Calculated properties

r²SCAN predicts that the 119Sn Mössbauer effect in Ag5Ga2Sn in Immm has a δ(Sn) relative to CaSnO3 or SnO2 of 2.81 mm/s, a Sn quadrupole splitting of -0.10 mm/s, a principal EFG component V_zz at the Sn site of 1.10 ×10²¹ V/m² and a η_Q(Sn) of 0.60.

r²SCAN predicts that Ba2AgGa3 in Fmmm has a shortest Ga–Ga distance of 2.49 Å, a minimum silver–gallium bond distance d_min of 2.70 Å and a minimum barium–silver bond distance d_min of 3.50 Å.

r2SCAN+SOC gives K2Sb2(SO4)F6 in P2_1/c a r²SCAN bandgap including SOC of 4.87 eV.

HSE06 gives Pb4Eu3BiO14 in R-3m a computed band gap E_g of 2.39 eV.